r²SCAN gives La2MgPd3Sb4 (space group P-4m2) a La 5d contribution to N(EF) in states per eV per La atom of 0.45, a La 4f contribution to N(EF) in states per eV per La atom of 0.070, a Pd 4d contribution to N(EF) in states per eV per Pd atom of 0.19, a Sb 5s contribution to N(EF) in states per eV per Sb atom of 0.039 and a Sb 5p contribution to N(EF) in states per eV per Sb atom of 0.22. r²SCAN gives Cr2P (space group P-62m) a Cr 3d contribution to N(EF) in states per eV per Cr atom of 0.71 and a P 3p contribution to N(EF) in states per eV per P atom of 0.14. r2SCAN+U predicts that monoclinic Ag₄Co₂F₉ (space group C2/c, no. 15) has an Ag 4d contribution to N(EF) in states per eV per Ag atom of 0.58, a Co 3d contribution to N(EF) in states per eV per Co atom of 1.20 and a F 2p contribution to N(EF) in states per eV per F atom of 0.15. r²SCAN gives La2Ni4Ge3As (space group P4mm) an As 4p contribution to N(EF) in states per eV per As atom of 0.21.